Computed values

DFT-LDA run on cubic InPtMg [F4̄3m, no. 216] finished: density of states within about 0.2 eV of the Fermi energy = 0.434 states/eV per atom, average Fermi velocity = 9.090 10⁵ m/s, Voigt–Reuss–Hill shear modulus = 25.15 GPa, E_Hill = 69.65 GPa, second-order elastic constant C11 = 136.2 GPa, second-order elastic constant C12 = 83.00 GPa
PET-MAD-S 1.6 (machine-learned potential) run on rhombohedral PbLiSeI [R3m, no. 160] finished: incompressibility = 26 GPa